When a film of Pt (111) on Zr-ended orthorhombic perovskite-type SrZrO3 (101) is calculated with r2SCAN+rVV10 with HSE06 band edges, the electron barrier is 2.82 eV.

We ran r2SCAN+rVV10 with HSE06 band edges on Pt (100) on Ca4Al6O13 (100) (remark: this method failed a lab check: a barrier's change between two metals on one substrate) and found that its electron barrier is 3.85 eV and its hole barrier is 1.74 eV.

When MoSi2 (110) on WSe2 (0001) is calculated with r2SCAN+rVV10 with HSE06 band edges (remark: this method failed a lab check: a barrier's change between two metals on one substrate), the electron barrier is 0.394 eV and the hole barrier is 1.02 eV.

We ran r2SCAN+rVV10 with HSE06 band edges on the ML GaSe/Rh (110) interface (remark: this method failed a lab check: a barrier's change between two contacts, against spectra) and found that its electron barrier is 1.01 eV and its hole barrier is 1.98 eV.